Calculated properties

vacancy-ordered double perovskite K2PtBr6 (1 1 1), 5.8 Å thin film / HSE06@PBE / calculated smallest direct gap: 2.670 eV
hcp Ru (P63/mmc), (10-10) surface, 11.6 Å film / LDA / mean distance to the nearest neighbour: 2.597 Å / distance between the film's outermost nuclei: 9.840 Å / shortest distance between two atoms: 2.583 Å
PdNb2S3Se3, sheet / r²SCAN / density of states within about 0.4 eV of the Fermi level: 0.150 states/eV per atom
PdNi (R-3m, No. 166) / RPBE / density of states within about 0.4 eV of the Fermi level: 1.523 states/eV per atom / spin polarisation near the Fermi level: -68.68 % / largest spin moment on one atom: 0.892 μB
wolframite-type ScTaO4 (P2/c), (001) surface, 7.6 Å film / LDA / electron affinity: 3.88 eV
TaWMoSi6 (Fmm2), (100) surface, 6.8 Å film / GGA-PBEsol / surface energy: 2.44 J/m²
SnSiGe2O8 (Imm2) / GGA-PBEsol / mean electron mass: 0.25 electron masses
TiAlGa2O6 (R3, No. 146) / RPBE (remark: doubtful: it includes the strain energy of another functional's geometry) / energy of formation: -2.10 eV per atom